| Formula | System | Method | Remark | Result |
|---|---|---|---|---|
| fragmentation of adsorbed SiFCH3 into CH3 and SiF adspecies on Si-terminated t-WSi2(112) | - | harmonic transition-state theory on r2SCAN+rVV10//rev-vdW-DF2 | the same calculation in rev-vdW-DF2 missed its lab check on barriers | log10 k_f(200 °C) in s⁻¹ -0.2; log10 k_f(300 °C) in s⁻¹ 2.0; log10 k_f(400 °C) in s⁻¹ 3.6 |
| RuCl(CO)3_ads + AlH3Cl_ads → RuHCl(CO)3_ads + AlH2Cl_ads over Ru(0001) | - | harmonic transition-state theory on rev-vdW-DF2 | this method missed its lab check on barriers; only an estimate, as no saddle converged | log10 of the forward rate constant in site⁻¹ s⁻¹ at 200 °C and unit coverages 1.1; log10 of the forward rate constant in site⁻¹ s⁻¹ at 300 °C and unit coverages 3.3; log10 of the forward rate constant in site⁻¹ s⁻¹ at 400 °C and unit coverages 4.8 |
| Mo(NH3)F2* decomposition to Mo(NH2)F2* + H* over Mo/N-terminated β-Mo2N(001) | - | harmonic transition-state theory on rev-vdW-DF2 | this method missed its lab check on barriers | log10 k_f(200 °C) in s⁻¹ 3.9; log10 k_f(300 °C) in s⁻¹ 5.4; log10 k_f(400 °C) in s⁻¹ 6.4; log10 k_b (s⁻¹ per site, unit coverages) at 300 °C -0.5 |
| the reaction CH3NH* → CH2NH* + H* on Si-terminated Mo3Si(110) | - | harmonic transition-state theory on r2SCAN+rVV10//rev-vdW-DF2 | the same calculation in rev-vdW-DF2 missed its lab check on barriers | log10 k_f(200 °C) in s⁻¹ 2.0; log10 k_f(300 °C) in s⁻¹ 3.8; log10 k_f(400 °C) in s⁻¹ 5.1; log10 k_b (s⁻¹ per site, unit coverages) at 300 °C 9.7 |
| bond scission of adsorbed CH2CH that gives C2H2* and H* on platinum (111) | - | harmonic transition-state theory on RPBE//rev-vdW-DF2 | - | log10 k_f(200 °C) in s⁻¹ 4.7; log10 k_f(300 °C) in s⁻¹ 6.2; log10 k_f(400 °C) in s⁻¹ 7.3; log10 k_b (s⁻¹ per site, unit coverages) at 300 °C 5.8 |
| HCHO(a) → CH2(a) + O(a) on the Al-terminated (001) face of θ-CuAl2 | - | harmonic transition-state theory on optB88-vdW//rev-vdW-DF2 | the same calculation in rev-vdW-DF2 missed its lab check on barriers | log10 k_f(200 °C) in s⁻¹ 8.0; log10 k_f(300 °C) in s⁻¹ 9.0; log10 k_f(400 °C) in s⁻¹ 9.7; log10 k_b (s⁻¹ per site, unit coverages) at 300 °C -7.0; log10 of the reaction probability per gas-surface collision at 300 °C 0.0 |
| the reaction SiN(CH3)2* → N(CH3)2* + Si* on Mo(111) | - | harmonic transition-state theory on rev-vdW-DF2 | this method missed its lab check on barriers | log10 k_f(200 °C) in s⁻¹ 9.9; log10 k_f(300 °C) in s⁻¹ 10.6; log10 k_f(400 °C) in s⁻¹ 11.0; log10 k_b (s⁻¹ per site, unit coverages) at 300 °C 6.5 |
| scission of SiH2F2* into SiH2F* and F* on the (011) face of PtSi terminated by Si (axes b < a < c) | - | harmonic transition-state theory on rev-vdW-DF2 | this method missed its lab check on barriers | log10 k_f(200 °C) in s⁻¹ 4.7; log10 k_f(300 °C) in s⁻¹ 5.9; log10 k_f(400 °C) in s⁻¹ 6.7; log10 k_b (s⁻¹ per site, unit coverages) at 300 °C -2.7; log10 of the reaction probability per gas-surface collision at 300 °C -7.4 |
| the reaction Ni(acac)2* → Ni(CH3C(O)CHC(CH2)O)(acac)* + H* on Ni/Si-terminated NiSi(111) precovered with 2.6 Si per nm² | 1.54 nm² cell, acac: acetylacetonate | harmonic transition-state theory on RPBE//rev-vdW-DF2 | may be too fast, as any rise to the separated fragments isn't counted; the reactant is unbound in this method, so this means little | log10 k_f(200 °C) in s⁻¹ -0.9; log10 k_f(300 °C) in s⁻¹ 1.4; log10 k_f(400 °C) in s⁻¹ 3.1 |
| bond scission of adsorbed Al(C2H5)2(CH3O) that gives Al(C2H5)(CH3O)* and C2H5* on the Al-terminated (110) surface of Al3Ta | - | harmonic transition-state theory on rev-vdW-DF2 | this method missed its lab check on barriers; an earlier saddle may be higher; no saddle, and the path may rise further | log10 k_f(200 °C) in s⁻¹ 12.3; log10 k_f(300 °C) in s⁻¹ 12.7; log10 k_f(400 °C) in s⁻¹ 13.0; log10 k_b (s⁻¹ per site, unit coverages) at 300 °C 13.1; log10 of the reaction probability per gas-surface collision at 300 °C 0.0 |
| TiI3* dissociation into TiI2* and I* on the Si-terminated C49-TiSi2(021) surface (a < c < b) | - | harmonic transition-state theory on RPBE//rev-vdW-DF2 | - | log10 k_f(200 °C) in s⁻¹ 10.6; log10 k_f(300 °C) in s⁻¹ 10.9; log10 k_f(400 °C) in s⁻¹ 11.1; log10 k_b (s⁻¹ per site, unit coverages) at 300 °C 6.0 |
| bond scission of adsorbed BH2F that gives BHF* and H* on tungsten (110) | - | harmonic transition-state theory on rev-vdW-DF2 | this method missed its lab check on barriers | log10 k_f(200 °C) in s⁻¹ 13.0; log10 k_f(300 °C) in s⁻¹ 13.1; log10 k_f(400 °C) in s⁻¹ 13.1; log10 k_b (s⁻¹ per site, unit coverages) at 300 °C 8.8; log10 of the reaction probability per gas-surface collision at 300 °C 0.0 |
| the reaction CCHCHC(CH)CHC* → CCHCHC(C)CHC* + H* on Rh(111) | - | harmonic transition-state theory on rev-vdW-DF2 | this method missed its lab check on barriers | log10 k_f(200 °C) in s⁻¹ 10.2; log10 k_f(300 °C) in s⁻¹ 10.9; log10 k_f(400 °C) in s⁻¹ 11.3; log10 k_b (s⁻¹ per site, unit coverages) at 300 °C 8.2 |
| splitting of an adsorbed C2H6 molecule into 2 CH3 adspecies on N/Ti-terminated TiN(100) | - | harmonic transition-state theory on r2SCAN+rVV10//rev-vdW-DF2 | the same calculation in rev-vdW-DF2 missed its lab check on barriers | log10 k_f(200 °C) in s⁻¹ -18.0; log10 k_f(300 °C) in s⁻¹ -12.8; log10 k_f(400 °C) in s⁻¹ -9.1; log10 k_b (s⁻¹ per site, unit coverages) at 300 °C -10.1; log10 of the reaction probability per gas-surface collision at 300 °C -24.5 |
| reaction Ir(C2H4)2(acac)* + O* → Ir(CH3C(O)CC(CH3)O)(C2H4)2* + OH* on Ir(211) | acac: acetylacetonate | harmonic transition-state theory on rev-vdW-DF2 | this method missed its lab check on barriers | log10 of the forward rate constant in site⁻¹ s⁻¹ at 200 °C and unit coverages -3.4; log10 of the forward rate constant in site⁻¹ s⁻¹ at 300 °C and unit coverages -0.6; log10 of the forward rate constant in site⁻¹ s⁻¹ at 400 °C and unit coverages 1.5; log10 k_b (s⁻¹ per site, unit coverages) at 300 °C -13.4 |
| splitting of Al(CH3)Cl* into co-products AlCl* and CH3* on the (111) face of copper | - | harmonic transition-state theory on optB88-vdW//rev-vdW-DF2 | the same calculation in rev-vdW-DF2 missed its lab check on barriers | log10 k_f(200 °C) in s⁻¹ 3.2; log10 k_f(300 °C) in s⁻¹ 4.7; log10 k_f(400 °C) in s⁻¹ 5.8; log10 k_b (s⁻¹ per site, unit coverages) at 300 °C 10.5 |
| formation of Al(N(CH3)2)Cl* and N(CH3)2* from Al(N(CH3)2)2Cl* on the RuAl(100) slab terminated by Al atoms | - | harmonic transition-state theory on rev-vdW-DF2 | this method missed its lab check on barriers | log10 k_f(200 °C) in s⁻¹ 3.3; log10 k_f(300 °C) in s⁻¹ 5.1; log10 k_f(400 °C) in s⁻¹ 6.4; log10 k_b (s⁻¹ per site, unit coverages) at 300 °C 11.3; log10 of the reaction probability per gas-surface collision at 300 °C 0.0 |
| reaction Ru(CH3C(CH2)C(CH2)CH2)(CO)3* → Ru(CO)3* + CH3C(CH2)C(CH2)CH2* on Ru/Si-terminated CsCl-type RuSi(110) | - | harmonic transition-state theory on r2SCAN+rVV10//rev-vdW-DF2 | the same calculation in rev-vdW-DF2 missed its lab check on barriers | log10 k_f(200 °C) in s⁻¹ 3.6; log10 k_f(300 °C) in s⁻¹ 5.4; log10 k_f(400 °C) in s⁻¹ 6.7; log10 k_b (s⁻¹ per site, unit coverages) at 300 °C 4.4 |
| the reaction CH2NC* → CH2* + CN* on Al/Ir-terminated IrAl(110) | - | harmonic transition-state theory on r2SCAN+rVV10//rev-vdW-DF2 | the same calculation in rev-vdW-DF2 missed its lab check on barriers | log10 k_f(200 °C) in s⁻¹ 9.0; log10 k_f(300 °C) in s⁻¹ 9.8; log10 k_f(400 °C) in s⁻¹ 10.3; log10 k_b (s⁻¹ per site, unit coverages) at 300 °C 9.2 |
| reaction SiH4* + Cl* → SiH3* + HCl* on Mo/Si-terminated tetragonal MoSi2(110) | - | harmonic transition-state theory on r2SCAN+rVV10//rev-vdW-DF2 | the same calculation in rev-vdW-DF2 missed its lab check on barriers | log10 of the forward rate constant in site⁻¹ s⁻¹ at 200 °C and unit coverages -0.7; log10 of the forward rate constant in site⁻¹ s⁻¹ at 300 °C and unit coverages 1.7; log10 of the forward rate constant in site⁻¹ s⁻¹ at 400 °C and unit coverages 3.4; log10 k_b (s⁻¹ per site, unit coverages) at 300 °C 12.9 |
| decomposition of adsorbed Co(CO)2(NO) to adsorbed Co(CO)2 and adsorbed NO on Co/Si-terminated CoSi(100) | - | harmonic transition-state theory on r2SCAN+rVV10//rev-vdW-DF2 | the same calculation in rev-vdW-DF2 missed its lab check on barriers; no saddle was found on the path; the slab's lower magnetic state isn't used | log10 k_f(200 °C) in s⁻¹ 11.2; log10 k_f(300 °C) in s⁻¹ 11.7; log10 k_f(400 °C) in s⁻¹ 12.1; log10 k_b (s⁻¹ per site, unit coverages) at 300 °C 11.0 |
| bond scission of adsorbed CH3C(CH2)NH2 that gives CH3C(CH)NH2* and H* on cobalt (0001) | - | harmonic transition-state theory on rev-vdW-DF2 | this method missed its lab check on barriers | log10 k_f(200 °C) in s⁻¹ 10.1; log10 k_f(300 °C) in s⁻¹ 10.6; log10 k_f(400 °C) in s⁻¹ 11.0; log10 k_b (s⁻¹ per site, unit coverages) at 300 °C 8.1; log10 of the reaction probability per gas-surface collision at 300 °C 0.0 |
| the reaction CH3NHCH2C* → CH3NHCHC* + H* on Ni(111) | - | harmonic transition-state theory on rev-vdW-DF2 | this method missed its lab check on barriers | log10 k_f(200 °C) in s⁻¹ 7.5; log10 k_f(300 °C) in s⁻¹ 8.4; log10 k_f(400 °C) in s⁻¹ 9.1; log10 k_b (s⁻¹ per site, unit coverages) at 300 °C 5.8 |
| AlI3* → AlI2* + I* on the Al-terminated Al3Ti(110) surface | - | harmonic transition-state theory on RPBE//rev-vdW-DF2 | it probably has a faster way to split | log10 k_f(200 °C) in s⁻¹ 12.2; log10 k_f(300 °C) in s⁻¹ 12.2; log10 k_f(400 °C) in s⁻¹ 12.2; log10 k_b (s⁻¹ per site, unit coverages) at 300 °C 10.9; log10 of the reaction probability per gas-surface collision at 300 °C 0.0 |